Simulation summary

Formula & System & Method & Remark & Quadrupole coupling C_Q of ¹⁷O [MHz] & Field-gradient asymmetry η \\
\hline
amorphous InGaZnO$_{4}$ with a low mass density of 5.53 g cm⁻³ & O atom (bonded to 1 In, 1 Ga and 1 Zn; 3.64 Å from the defect) at an O vacancy (charge 0; the missing O was bonded to 3 In; nearest metals In at 1.8 Å, In at 2.3 Å, In at 2.3 Å, Ga at 3.6 Å and Zn at 3.6 Å) & r²SCAN & such values missed their lab check; a learned potential made the glass & -4.27 & 0.75 \\